crystal, case, method, remark, "basal-plane high-frequency permittivity ε∞,11, 3 ∥ c", "electronic contribution-only relative permittivity ε∞,33, 3 ∥ c"
wurtzite AlN with 8.33% Ca and 8.33% Hf on the cation sublattice, "(0001) film at -1% biaxial strain, one quasi-random Al40Ca4Hf4N48 cell", r2SCAN+rVV10, this method missed its lab check, 4.59, 4.82